Simulation summary

silicon (Si), V_Si-In_Si pair, charge -2, spin 1/2, about C2h symmetry, nucleus: Si with 4 Si at 2.36 to 2.38 Å, 3.94 Å from the atom with the most spin, mean of 4 alike by HSE06 (remark: the isotropic part lacks core polarization) -> principal ²⁹Si hyperfine value (smallest in size) -7.95 MHz, principal ²⁹Si hyperfine value (middle in size) -8.15 MHz, principal ²⁹Si hyperfine value (largest in size) -12.4 MHz
AlCTi2 MAX phase (space group P6_3/mmc, No. 194) by RPBE (remark: not checked against measurements) -> ballistic conductance per area (across the (0001) plane) 0.172 ×10¹⁵ S/m², ballistic conductance per area (across the (10-10) plane) 0.524 ×10¹⁵ S/m², ballistic conductance per area (across the (11-20) plane) 0.500 ×10¹⁵ S/m², ballistic conductance per area (across the (10-11) plane) 0.520 ×10¹⁵ S/m², ballistic conductance per area (mean over all planes) 0.435 ×10¹⁵ S/m²
4H-silicon carbide, Ta_Si, 4H polytype, quasi-cubic (k) Si site, charge +1, no free-carrier scattering, 1e20 defects/cm³ by PBEsol (partly with r²SCAN force constants) + T-matrix and Boltzmann transport (remark: the same calculation in r2SCAN missed its lab check on dopants that give free carriers; the defect's scattering is probably a little low; from a small supercell, whose images affect the defect strongly) -> mean phonon-defect scattering rate (2 THz) 5.5 ns⁻¹, mean phonon-defect scattering rate (3 THz) 190 ns⁻¹, mean phonon-defect scattering rate (4 THz) 610 ns⁻¹, mean phonon-defect scattering rate (6 THz) 93 ns⁻¹, mean phonon-defect scattering rate (8 THz) 79 ns⁻¹, mean phonon-defect scattering rate (12 THz) 77 ns⁻¹
polar orthorhombic ZrO2 with both Ge substitution (3.12% of cation sites) and uncompensated O-site vacancies (3.12% of O sites), stress-free, one quasi-random Zr31GeO62 cell, uniform polarization reversal through the tetragonal structure by HSE06 on r²SCAN+rVV10 geometries (remark: not checked against measurements) -> switching barrier 32.1 meV per formula unit
gas-phase silylation CoCp(CO)2 + SiH4 → Co(SiH3)(CO)2 + CpH by ωB97X-D3(BJ) -> Co-C distance (reacting bond in the first reactant) 2.06 Å, Co-C Mayer bond order (reacting bond in the first reactant) 2.08, Hirshfeld charge on the Co in the first reactant 0.00 e, H-Si distance (reacting bond in the second reactant) 1.48 Å, H-Si Mayer bond order (reacting bond in the second reactant) 0.96
hydroxylated anatase TiO2(001) at a terminal OH coverage of 4.7 nm⁻², surface Ti atom (bonded to 5 O, and to Cl of the adsorbate; 1.6 Å below the adsorbate-free surface's top heavy atom) beside the adsorbed product of the step O-H* + TiCl4 → O-TiCl3* + HCl, coverage 0.78 per nm² by r²SCAN ΔSCF on r²SCAN+rVV10 geometries (remark: its lab check passed, but had no case like this; the real surface's full reconstruction is left out; the product may have lower forms; less sure for a transition metal in a compound) -> core-level Ti 2p3/2 binding-energy shift (relative to the substrate's own line) -0.06 eV, initial-state part of the Ti 2p3/2 shift (relative to the substrate's own line) -0.10 eV, final-state (screening) part of the Ti 2p3/2 shift (relative to the substrate's own line) 0.04 eV
zinc-blende SiGe (space group F-43m), interstitial F, an ordered alloy, charge 0, spin 1/2, about Cs symmetry, nucleus: Si with 4 Ge at 2.40 to 2.41 Å, 5.99 Å from the atom with the most spin, mean of 6 alike by HSE06 (remark: this charge is never the stable one) -> net spin on the atom (in its Voronoi cell) 0.008 electrons, net s spin on the atom (in its PAW sphere) 0.001 electrons, net p spin on the atom (in its PAW sphere) 0.001 electrons
polar orthorhombic HfO2 (space group Pca2_1) with 6.25% of the cations replaced by Y and 6.25% by Ta, (001) film at -2% biaxial strain, one quasi-random Hf28Y2Ta2O64 cell by r²SCAN+rVV10 -> volume per cation site 32.42 Å³, mean polar displacement of the anions from their fluorite sites 0.298 Å, mean in-plane stress (positive if tensile) -10.3 GPa
a-InGaZnO (In:Ga:Zn = 1:3:6), O atom (neighbours Ga at 1.85 Å (which has 3 O), Ga at 1.88 Å (4 O), Zn at 1.98 Å (5 O); 2.97 Å from the defect) at an O vacancy (charge +1; the missing O was bonded to 1 In, 1 Ga and 1 Zn; nearest metals Ga at 2.1 Å, In at 2.1 Å, Zn at 2.5 Å, Zn at 3.2 Å and Ga at 3.4 Å) by LAK on r²SCAN geometries (remark: a learned potential made the glass; this form is never the stable one in HSE06) -> net s spin on the atom (in its PAW sphere) 0.008 electrons, net p spin on the atom (in its PAW sphere) 0.059 electrons
HfO2(-111) (monoclinic, hydroxylated, 2.3 terminal OH nm⁻² + 2.3 bridging OH nm⁻²), O atom (bonded to H and C; donating an H bond to O) of intact adsorbed EtCOOH, coverage 0.76 per nm² by r²SCAN ΔSCF on r²SCAN+rVV10 geometries (remark: not checked against measurements; at best metastable, as a reacted form is lower) -> core-level O 1s binding-energy shift (relative to O bonded to H and C in gaseous EtCOOH) -1.82 eV, initial-state part of the O 1s shift (relative to O bonded to H and C in gaseous EtCOOH) -0.09 eV, final-state (screening) part of the O 1s shift (relative to O bonded to H and C in gaseous EtCOOH) -1.73 eV
intermetallic PtAl (space group P2_13, No. 198), suspended 0.87 nm diameter [100]-oriented nanowire, 20 atoms per repeat, as Al10Pt10, 300 K, current along the wire by PBEsol on rescaled r²SCAN geometries (remark: not checked against measurements; very sensitive to the Fermi level) -> ballistic conductance 2.30 G₀, ballistic conductance per cross-sectional area 0.301 ×10¹⁵ S/m², ratio to the bulk's ballistic conductance per area 1.44, ratio to the bulk's conductivity (at the same constant relaxation time) 0.795
beta-Ga2O3 (space group C2/m), F on O's site next to a vacancy of Ga, charge 0, spin 1, on the Ga site with 4 O at a mean 1.84 Å and the O site with 3 Ga at a mean 1.91 Å, about C1 symmetry, nucleus: O with 3 Ga at 1.87 to 2.01 Å, 3.18 Å from the atom with the most spin by r²SCAN on HSE06 geometries (remark: the sign means little, as η is near 1) -> quadrupole coupling eQVzz/h of ¹⁷O -5.05 MHz
amorphous In-Ga oxide (In:Ga = 1:5), O atom (bonded to 3 Ga; 3.87 Å from the defect) at an O vacancy (charge +2; the missing O was bonded to 3 Ga; nearest metals Ga at 2.1 Å, Ga at 2.6 Å, Ga at 2.7 Å, Ga at 3.1 Å and Ga at 3.4 Å) by r2SCAN (remark: not checked against measurements; a learned potential made the glass; includes a lasting rearrangement of the glass; without the cell's charged background, about 0.2 eV higher per unit of positive charge; with the core hole its sign may differ) -> initial-state O 1s binding-energy shift (relative to its element's mean in the defect-free film) 0.35 eV, initial-state O 1s binding-energy shift (relative to the same atom without the defect) 0.48 eV
zinc oxide (ZnO), Ti_Zn, in its lowest form at each charge by HSE06 (remark: not checked against measurements) -> change in formation energy at a hydrostatic volume change of -1.5% (charge +2, Fermi level at the valence band top) 104 meV, change in formation energy at a hydrostatic volume change of +1.5% (charge +2, Fermi level at the valence band top) -105 meV, change in formation energy at -2% biaxial strain in the (001) plane (charge +2, Fermi level at the valence band top) 213 meV, change in formation energy at +2% biaxial strain in the (001) plane (charge +2, Fermi level at the valence band top) -238 meV, change in formation energy at -1% strain under uniaxial stress along [100] (charge +2, Fermi level at the valence band top) 65 meV, change in formation energy at +1% strain under uniaxial stress along [100] (charge +2, Fermi level at the valence band top) 0 meV
the gas-phase reaction ZnMe(hmds) → ZnMe + hmds, hmds: bis(trimethylsilyl)amido by r²SCAN-D4//PBE0-D3(BJ) (remark: not checked against measurements) -> bond dissociation enthalpy at 298 K 374.6 kJ/mol
gallium arsenide (GaAs) (space group F-43m, No. 216), Mn_Ga at the Ga core of the 30° Shockley partial dislocation, Burgers vector 1/6⟨112⟩, line along ⟨110⟩, glide plane (111), core structure: glide set, with its core atoms paired along the line, one defect per 16.0 Å of line by r2SCAN (remark: this method missed its lab check in Si) -> binding energy to the dislocation (positive if they attract, charge 0) 0.47 eV